Simulation summary

When Sn15Cd8MoMg8As32 (#81) is calculated with r²SCAN+rVV10, the modulus of rigidity is 24 GPa and the E is 64 GPa.

When Zn(OH)Cl (Pbca) is calculated with DFT (r2SCAN), the modulus of rigidity is 15 GPa and the E is 39 GPa.